Task: estimate the DFT-r2SCAN result for AuNa₂Br in Fm3̄m, No. 225 (remark: without LO-TO splitting).
Answer: highest-frequency Γ mode without LO–TO splitting 139 cm^-1

Task: estimate the r²SCAN+rVV10 result for ordered NbSi₀.₇₅Ge₀.₂₅S in I4̄2m, No. 121 (at the lattice parameters of Nb₄Si₃GeSe₄).
Answer: computed band gap 0.0 eV

Task: estimate the DFT-r2SCAN result for Ca₄GeP in P4/mmm, No. 123.
Answer: formation energy from the elements -0.9 eV atom⁻¹

Q: What does PBE0 give for ordered Ga₀.₅Al₀.₅BP₂ in Pm, No. 6 (-1.6% equibiaxial strain in (100))?
A: The computed minimum direct band gap is 1.757 eV, the strain energy Es is 7.422 meV per atom and the mean biaxial stress (tension positive) is -4.808 GPa.